| Compound | Method | Remark | Unrelaxed work of adhesion [J/m²] | Height of the monolayer above the substrate surface [Å] | WF of the contact [eV] | Vacuum-level shift ΔE_vac upon sheet adsorption [eV] |
|---|---|---|---|---|---|---|
| monolayer PtS2 on Ta(111) | r2SCAN+rVV10 | the sheet didn't stay whole | 7.283 | 1.015 | 3.898 | 1.729 |
| monolayer ZrS2 on HfTe2 | r2SCAN+rVV10 | - | 0.238 | 3.455 | 4.891 | 0.432 |
| 1L-HfS2 on an Os (0001) electrode | r2SCAN+rVV10 | - | 1.360 | 2.28 | 5.459 | -0.333 |
| 1L-h-BN on a Co (0001) electrode | r2SCAN+rVV10 | - | 1.161 | 2.124 | 5.003 | -1.564 |
| 1L-ZrS2 on a Tl (0001) electrode | r2SCAN+rVV10 | - | 0.631 | 2.846 | 3.657 | 1.573 |
| 1L-PdSe2 on an Ag (100) electrode | r2SCAN+rVV10 | - | 1.010 | 2.371 | 4.295 | 0.261 |
| 1L-HfSe2 on a TiS2 electrode | r2SCAN+rVV10 | - | 0.252 | 3.31 | 5.979 | -0.166 |
| 1L-GeS on a PtTe2 electrode | r2SCAN+rVV10 | - | 0.333 | 3.205 | 4.388 | -0.021 |
| 1L-WSe2 on a Ti (10-10) electrode | r2SCAN+rVV10 | the sheet didn't stay whole | 2.139 | 2.093 | 3.969 | 0.373 |
| 1L-WSSe (Se side down) on a RuAl (110) electrode | r2SCAN+rVV10 | - | 1.065 | 2.578 | 4.835 | 0.116 |
| 1L-Sb2Te3 on a Mo (100) electrode | r2SCAN+rVV10 | the sheet didn't stay whole | 3.960 | 1.878 | 3.958 | 0.453 |
| monolayer WSe2 on Au(111) | r2SCAN+rVV10 | - | 0.616 | 2.948 | 5.267 | -0.847 |